HfCrSi (P-62m)
functional: r²SCAN
E_form: -0.59 eV atom⁻¹

BaPd2Au10 (Fmmm)
functional: r²SCAN
E_form: -0.25 eV atom⁻¹

Y2Cu3AuAl4 (P-4m2)
functional: r²SCAN
E_form: -0.53 eV atom⁻¹

SrNi2Zn (R-3m)
functional: r²SCAN
E_form: -0.17 eV atom⁻¹

Mg3Al4 (R-3m)
functional: r²SCAN
E_form: 0.08 eV atom⁻¹

CaAu (Cmcm)
functional: r²SCAN
E_form: -0.85 eV atom⁻¹

CdPdO3 (R-3)
functional: r²SCAN
E_form: -0.81 eV atom⁻¹

BaMoTeO5F2 (P2_1/c)
functional: r²SCAN
E_form: -2.43 eV atom⁻¹

Na2Co(NO3)4 (P2_1/c)
functional: r2SCAN+U
E_form: -0.87 eV atom⁻¹

MnRhAsO (P4/nmm)
functional: r2SCAN+rVV10
E_form: -1.12 eV atom⁻¹

K2TbPuTe4 (P2/m)
functional: r2SCAN+rVV10
E_form: -1.56 eV atom⁻¹

Ho6Co2Al (Immm)
functional: r²SCAN
E_form: -0.22 eV atom⁻¹